Calculated properties

When BiNi₂InO₆ [No. 146] (at 600 K) is calculated with r²SCAN+U, the phonon frequency at which cumulative κ_lat reaches 50% of the total is 57 1/cm and the phonon frequency at which cumulative κ_lat reaches 90% of the total is 114 1/cm.

We ran r²SCAN on Sr₅CaO₆ [No. 12] (at 300 K) and found that its phonon frequency at which cumulative κ_lat reaches 50% of the total is 53 1/cm and its phonon frequency at which cumulative κ_lat reaches 90% of the total is 137 1/cm.

We ran r²SCAN on SrRhGe₃ [No. 107] (at 600 K) and found that its phonon frequency at which cumulative κ_lat reaches 50% of the total is 64 1/cm and its phonon frequency at which cumulative κ_lat reaches 90% of the total is 134 1/cm.

We ran r²SCAN+rVV10 on YPSe₃S [No. 2] (at 300 K) and found that its phonon frequency at which cumulative κ_lat reaches 50% of the total is 29 1/cm and its phonon frequency at which cumulative κ_lat reaches 90% of the total is 139 1/cm.

When SrCa₅O₆ [No. 12] (at 300 K) is calculated with r²SCAN, the phonon frequency at which cumulative κ_lat reaches 50% of the total is 79 1/cm and the phonon frequency at which cumulative κ_lat reaches 90% of the total is 230 1/cm.

When Ni2VO3(PO4) [Cm] (at 600 K) is calculated with r²SCAN+U, the phonon frequency at which cumulative κ_lat reaches 50% of the total is 75 1/cm and the phonon frequency at which cumulative κ_lat reaches 90% of the total is 281 1/cm.

We ran r²SCAN on CaZn2As2 [P-3m1] (at 300 K) and found that its phonon frequency at which cumulative κ_lat reaches 50% of the total is 51 1/cm and its phonon frequency at which cumulative κ_lat reaches 90% of the total is 152 1/cm.

When Ba₄AgAuO₆ [No. 63] (at 600 K) is calculated with r²SCAN, the phonon frequency at which cumulative κ_lat reaches 50% of the total is 43 1/cm and the phonon frequency at which cumulative κ_lat reaches 90% of the total is 142 1/cm.